Calculations on CuAl6 (No. 12) with DFT (LDA) yield a V/N of 15 A^3/atom.
With DFT-PBEsol, we obtain for ordered BaMgSe0.5S1.5 (No. 25) (+1% axial strain in the [001] direction) an εs of 14.
With PET-MAD-S 1.6 (machine-learned potential), we obtain for ordered CdSe0.75Te0.25 (No. 47) a V/N of 24 A^3/atom.
Calculations on MoRu (No. 51) with DFT (LDA) (remark: doubtful) yield an average vF of 3.701 10⁵ m/s.